First-principles data

We ran LC-ωPBE-D3(BJ)/SMD//B3LYP-D4 on the aqueous cleavage of the Si-N bond of Si(OSiH3)3-NHSiH3 (a cluster model of silicon oxynitride) by water (helped by NH3) (3 further explicit waters, etchant at 1 mol/L, associative path) (remark: this method missed its lab check) and found that its ΔG_TS4 relative to the sum of the isolated reactants (Si-N scission, T = 25 °C) is 33.8 kJ/mol and its Gibbs free energy of the product complex relative to the separated reactants at 25 °C is -3.5 kJ/mol.

When the aqueous cleavage of the Ti-O bond of Ti(OH)3-OTi(OH)3 (a cluster model of TiO2) by HO2⁻ (keeping its O-O bond) (3 further explicit waters, etchant at 1 mol/L, a path on which the metal first binds the new group) is calculated with LC-ωPBE-D3(BJ)/SMD//B3LYP-D4 (remark: this method missed its lab check; includes the metal's uptake of water; the metal may hold too few waters; forms with a further bridge, which can be much lower, were left out), the ΔG_TS4 relative to the sum of the isolated reactants (Ti-O scission, T = 25 °C) is -33.0 kJ/mol.

When the aqueous Si(OSiH₃)F₂-OSiH₃ + F⁻ reaction (Si–O cleavage, SiO₂ cluster model) (1 M etchant, 4 more waters treated explicitly, associative channel) is calculated with LC-ωPBE-D3(BJ)/SMD//B3LYP-D4 (remark: this method missed its lab check; in ωB97M-V/SMD it lies below a neighboring minimum, so is no barrier from that side), the ΔG_TS4 relative to the sum of the isolated reactants (Si-O scission, T = 25 °C) is 34.6 kJ/mol.

When the aqueous oxidation of the Si-H bond of SiH(NH₂)₂-H (a cluster model of H-rich nitride or polysilazane) by H₂O₂ (3 extra explicit H2O, [etchant] = 1 M, multistep oxidation pathway) is calculated with r2SCAN-D4/SMD//B3LYP-D4 (remark: this method missed its lab check), the relative Gibbs energy of TS4 (3 H transfers, 25 °C, separated reactants taken as zero) is 4.5 kJ/mol, the relative Gibbs energy of intermediate 4 (adduct, 25 °C, separated reactants taken as zero) is -50.1 kJ/mol, the Gibbs energy of the fifth transition state relative to the separated reactants (H-O forms, Si-H breaks and O-O breaks, 25 °C) is -35.1 kJ/mol and the Gibbs free energy of the product complex relative to the separated reactants at 25 °C is -480.4 kJ/mol.